compound; space group; system; functional; calculated E_gap [eV]
Sc3UCo6Ge2 (scandium uranium cobalt germanide); #156; +3% (0001) biaxial strain, out-of-plane dimension fixed; HISS; 0.00
ordered AgAlS1.5Te0.5; #5; uniaxial [001] strain of +1.6%, laterally clamped; MS-PBEl; 1.94